| crystal | system | method | remark | result |
|---|---|---|---|---|
| the reaction Ir(cod)(Cp)* → Ir(Cp)* + cod* on Ir(211) | cod: 1,5-cyclooctadiene | rev-vdW-DF2 | this method puts whole depositions too far uphill; an adsorbate's ring lies on the surface, and has nearly left its metal | energy change of the surface reaction, each species adsorbed on its own -1.72 eV |
| hydrogenated amorphous Si network (H12Si108) in which 10% of the atoms are H | reaction Si-H + HBr → Si-Br + H2 of one molecule with one Si-H bond, mean over 3 typical bonds | r2SCAN+rVV10 | this method missed its lab check on reaction energies; a learned potential made the glass; some cells of the glass have a lower form | reaction energy E_rxn (w.r.t. the isolated molecule and bare glass, by-product outgassed, negative if downhill) -0.21 eV |
| the reaction CH3CH(CH3)O* → CH3CHCH3* + O* on Si/Ti-terminated Ti5Si3(0001) | - | r2SCAN+rVV10//rev-vdW-DF2 | not checked against measurements; run without spin, with rev-vdW-DF2's change with spin added; the program warned about an electronic state; an adsorbed atom has sunk below the surface | energy change of the surface reaction, each species adsorbed on its own -2.42 eV |
| splitting of surface-bound SiCl3CH3 into surface-bound SiCl2CH3 and one chlorine adatom on the nickel/silicon-terminated (010) face of NiSi (b the shortest axis, c the longest) | - | optB88-vdW//rev-vdW-DF2 | not checked against measurements | energy change of the surface reaction, each species adsorbed on its own -1.05 eV |